With HSE06, we obtain for Lu4AlSiNO8 (space group P2_1/c) a lowest optical phonon at the zone centre (negative if imaginary) of 55.59 cm⁻¹.
Calculations on Y2Ir4InGe3 (space group P-4m2) with mBEEF (remark: doubtful: it includes the strain energy of another functional's geometry) yield a formation energy of -0.77 eV per atom.
Calculations on ordered Sr0.5Ca0.5Co2C2 (space group I422) with r²SCAN yield a density of states within about 0.2 eV of the Fermi level of 0.518 states/eV per atom.
Calculations on C14H4Se12 (space group P2_1) with PET-OMat-S+D3(BJ) (machine-learned potential) yield a formation energy of 0.49 eV per atom.
With r²SCAN, we obtain for TaPt4Al5 (space group P4/mmm) a volume of 14.8 Å³ per atom.
Calculations on platinum pernitride (space group Pa-3) ((001) in-plane biaxial strain of +1.6%) with PBEsol (remark: doubtful) yield an electron effective mass of 0.65 electron masses.
Calculations on ordered Cs2Cd0.5Zn0.5Sn (space group C2/m) (keeping the Rb4CdZnSn2 lattice) with PBEsol yield a bulk modulus of 19 GPa.
Calculations on lead sulfide (space group P6_3mc) with r2SCAN+rVV10 yield a hole mass (harmonic mean over directions) of 0.400 m_e. In experiments on PbS (Fm-3m), the hole mass is 0.1 m_e (approximate).
With r²SCAN, we obtain for AuSnSb (space group F-43m) (remark: doubtful) a density of states within about 0.2 eV of the Fermi level of 0.299 states/eV per atom.
Calculations on cesium tetrafluoroantimonate(III) (space group C2) with r²SCAN yield a mean distance from the Sb site to its 4 nearest neighbours of 2.010 Å.
Calculations on CsBaHgBi (space group F-43m) with PET-MAD-S 1.6 (machine-learned potential) yield a longitudinal speed of sound in a polycrystal of 2.300 km/s, a transverse speed of sound in a polycrystal of 1.229 km/s and an elastic Debye temperature of 117.5 K.
Calculations on B5P2Bi2Sb (space group R3m) with r²SCAN yield a lattice constant a of 3.586 Å, a lattice constant c of 44.12 Å, a density of 6.646 g/cm³, a mean distance to the nearest neighbour of 2.095 Å, a shortest distance from Bi to its first shell of neighbours of 2.266 Å and a longest distance from Bi to its first shell of neighbours of 2.392 Å.